Computed values

Crystal  System  Functional  Remark  O 1s BE shift (initial state only) vs. mean O BE of the defect-free film [eV]  ΔE_B(O 1s, initial state) with respect to the same site in the defect-free cell [eV]
amorphous InGaZnO4 cooled from the melt at 3 K/ps  O atom (bonded to 1 Ga and 2 Zn; 2.56 Å from the defect) at interstitial H (charge -1; as H on metal; nearest metals Ga at 1.6 Å, Zn at 1.8 Å, Zn at 2.5 Å, Ga at 2.6 Å and Zn at 2.7 Å)  r²SCAN  not checked against measurements; a learned potential made the glass; usually not the lowest form at this charge; without the cell's charged background, about 0.2 eV higher per unit of positive charge; with the core hole its sign may differ  -0.49  -0.24